Simulation summary

MS-B86bl predicts that FeSi (space group Pm-3m) has an electronic DOS in a window of about ±0.2 eV centered on the Fermi energy of 0.160 states/eV per atom.

PBEsol predicts that InCuRhMg (space group Pmmm) has an electronic DOS in a window of about ±0.2 eV centered on the Fermi energy of 0.462 states/eV per atom, a Fermi velocity averaged over the Fermi surface of 5.833 10⁵ m/s, a polycrystalline shear modulus in the Voigt-Reuss-Hill approximation of 36.16 GPa, a VRH Young's modulus of 98.78 GPa, a free-carrier plasma energy averaged over all directions of 5.968 eV and an orientation-averaged ρλ product of 10.13 10⁻¹⁶ Ω m².

r2SCAN gives Ca2MgRu2 (space group Immm) an electronic DOS in a window of about ±0.2 eV centered on the Fermi energy of 0.316 states/eV per atom.

MS-PBEl gives BiMgAu (space group R-3m) an electronic DOS in a window of about ±0.2 eV centered on the Fermi energy of 0.405 states/eV per atom.

optPBE-vdW gives SrCdSi (space group P63/mmc) an electronic DOS in a window of about ±0.2 eV centered on the Fermi energy of 0.172 states/eV per atom.

PBEsol predicts that NiZr<sub>3</sub>O (space group Cmcm) ((010) biaxial strain, ε<sub>∥</sub> = +1.5%, ε<sub>⊥</sub> = 0) has an electronic DOS in a window of about ±0.2 eV centered on the Fermi energy of 0.682 states/eV per atom, a strain energy of 8.384 meV/atom and an average in-plane stress (tensile positive) of 5.481 GPa.

BLYP predicts that Hf<sub>2</sub>NSe (space group P6<sub>3</sub>/mmc) has an electronic DOS in a window of about ±0.2 eV centered on the Fermi energy of 0.431 states/eV per atom.

WC predicts that Mo<sub>3</sub>Nb<sub>5</sub> (space group P4/mmm) has an electronic DOS in a window of about ±0.2 eV centered on the Fermi energy of 0.768 states/eV per atom.